Q: What does r2SCAN+rVV10 give for anatase TiO₂ with 4 Ti replaced by V and 1 Ti vacancy per 16 f.u. (energetically preferred among sampled configurations, mechanically free, C2 structure) (remark: not checked against measurements)?
A: The effective coordination number of V is 4.2, the largest displacement of V from its ideal site is 0.31 Å and the largest displacement of O from its ideal site is 0.38 Å.